{"compound": "amorphous oxide of In and Ga in the atomic ratio 2:1", "system": "O atom (bonded to 3 In and 1 Ga; to 3 In and 2 Ga without the defect; 2.93 Å from the defect) at an O vacancy (charge +2; the missing O was bonded to 3 Ga; nearest metals Ga at 2.2 Å, Ga at 2.5 Å, Ga at 2.6 Å, Ga at 2.8 Å and Ga at 3.1 Å)", "method": "r²SCAN", "remark": "such values missed their lab check; a learned potential made the glass; the structure isn't a minimum in HSE06", "quadrupole coupling C_Q of ¹⁷O [MHz]": 2.30, "field-gradient asymmetry η": 0.79}
{"compound": "amorphous In-Ga-Zn oxide (In:Ga:Zn = 2:3:1)", "system": "O atom (neighbours Ga at 1.84 Å (which has 4 O), Ga at 2.06 Å (5 O), In at 2.38 Å (6 O), In at 2.45 Å (6 O); 2.3 Å from the defect) at an O vacancy with one H 5.5 Å away (charge +1; as H on metal; the missing O was bonded to 1 In and 2 Ga; the metals nearest to the vacant site are Ga at 1.8 Å, Ga at 2.1 Å, In at 2.3 Å, Ga at 2.8 Å and Ga at 3.3 Å)", "method": "LAK on r2SCAN geometries", "remark": "such values missed their lab check; a learned potential made the glass", "quadrupole coupling C_Q of ¹⁷O [MHz]": -3.42, "field-gradient asymmetry η": 0.32}